DFT results

[r2SCAN+U shifted to the HSE06 gap] RbNaCoO3 in C2/c, No. 15: calculated onset–gap separation (E_onset − E_gap) = 0.04 eV, absorption threshold for vertical transitions at α = 10 μm⁻¹ = 2.47 eV, optical absorption coefficient for vertical transitions at a wavelength of 589 nm = 0.00 per μm, ideal solar conversion efficiency of a 0.5 micron thick PV cell without phonon-assisted absorption = 18.2 %
[r²SCAN] Li5PSe4F2 in Amm2, No. 38: average partial charge on lithium by Bader partitioning = 0.90 e, average partial charge on phosphorus by Bader partitioning = 0.54 e, average partial charge on selenium by Bader partitioning = -0.80 e, average partial charge on fluorine by Bader partitioning = -0.94 e